{"formula": "Mg₂CrTaN₄", "sg": "No. 10", "xc": "SevenNet-0 (machine-learned potential)", "cell volume per atom [A^3/atom]": 10.4}
{"formula": "γ-ZrH", "sg": "P42/mmc", "case": "-0.8% biaxial strain in the (001) plane", "xc": "DFT (LDA)", "remark": "without LO-TO splitting", "highest Γ-point phonon frequency [cm⁻¹]": 1393}